DFT results

orthorhombic VFeCo₂N (Pmmm) by optB88-vdW (remark: doubtful: it includes the strain energy of another functional's geometry) => energy of mixing from VFe3N and VCo3N in the P4/mmm structure -15.74 meV/atom